DFT results

formula, case, theory, remark, result
4-layer hexagonal (4H) form of PbHfO3, "stress-free, space group Cc", r²SCAN+rVV10, not checked against measurements; the 4H hexagonal cell's phonons weren't tested, mean bond length of Pb 2.410 Å; effective coordination number of Pb 3.8; mean bond length of Hf 2.069 Å; effective coordination number of Hf 5.6
defect-pyrochlore PbZrO3, "stress-free, space group Ima2", r²SCAN+rVV10, not checked against measurements; the defect-pyrochlore cell's phonons weren't tested, mean bond length of Pb 2.291 Å; effective coordination number of Pb 3; mean bond length of Zr 2.095 Å; effective coordination number of Zr 5.8